At the r2SCAN level, Au2RbCsBr2F4 (Cm, monoclinic) (remark: doubtful: it relaxed to a cell whose proportions differ from the given one's by over 8%) shows a harmonic average of the effective mass of holes over crystal directions of 2.434 m0, an arithmetic mean of the Voigt and Reuss shear moduli of 3.76 GPa, an isotropic Young's modulus in the Voigt–Reuss–Hill (VRH) scheme of 10.08 GPa, an isotropic Poisson ratio (VRH) of 0.342 and a speed of sound (longitudinal, polycrystalline) of 1.740 km/s.
At the mBJ level, YLaO4 (P1, triclinic) shows a harmonic average of the effective mass of holes over crystal directions of 1.780 m0.
At the PBEsol level, Tl2MgSiSe4 (I-42m, tetragonal) shows a harmonic average of the effective mass of holes over crystal directions of 0.506 m0, an arithmetic mean of the Voigt and Reuss shear moduli of 13.14 GPa, an isotropic Young's modulus in the Voigt–Reuss–Hill (VRH) scheme of 34.58 GPa, a C11 of 47.64 GPa and a C12 of 19.42 GPa.
At the LAK level, PdCs2Cl4 (P4/mmm, tetragonal) (remark: doubtful) shows a harmonic average of the effective mass of holes over crystal directions of 4.330 m0.
At the MGGAC level, Al2InSe3 (C2/m, monoclinic) shows a harmonic average of the effective mass of holes over crystal directions of 1.175 m0.
At the r2SCAN+rVV10 level, Pt2HfSe5Te (Cm, monoclinic) shows a harmonic average of the effective mass of holes over crystal directions of 0.712 m0.
According to LDA, SiBiSe3 (P-31m) has a harmonic average of the effective mass of holes over crystal directions of 0.259 m0, an arithmetic mean of the Voigt and Reuss shear moduli of 14.55 GPa, an isotropic Young's modulus in the Voigt–Reuss–Hill (VRH) scheme of 37.57 GPa, a C11 of 80.12 GPa and a C12 of 31.96 GPa.
At the HLE17 level, TiSi2C3 (P3m1) shows a harmonic average of the effective mass of holes over crystal directions of 0.744 m0.
According to r2SCAN, YAgS2 (I4_1/amd, tetragonal) has a harmonic average of the effective mass of holes over crystal directions of 0.502 m0.
According to r2SCAN, CdLi2GeSe2S2 (P1, triclinic) has a harmonic average of the effective mass of holes over crystal directions of 0.651 m0.
At the EV93 level, HgCaSrP2 (Cmc2_1, orthorhombic) shows a harmonic average of the effective mass of holes over crystal directions of 0.279 m0.
According to PBEsol, InNaRb2F6 (I4/m, tetragonal) (remark: doubtful) has a harmonic average of the effective mass of holes over crystal directions of 3.647 m0.
According to mBEEF, Li2NaCsSe2 (P4mm, tetragonal) has a harmonic average of the effective mass of holes over crystal directions of 1.038 m0.
According to rev-vdW-DF2, SnKF3 (P2_1/m, monoclinic) (remark: doubtful) has a harmonic average of the effective mass of holes over crystal directions of 2.534 m0.
According to PBEsol, Zn2Cd3S4Te (R3m, rhombohedral) (remark: doubtful: the gap is so narrow that the bands may be inverted) has a harmonic average of the effective mass of holes over crystal directions of 0.227 m0.
According to r2SCAN+D3(BJ)-ATM, NbCaSbO6 (Cm, monoclinic) (remark: doubtful) has a harmonic average of the effective mass of holes over crystal directions of 3.319 m0.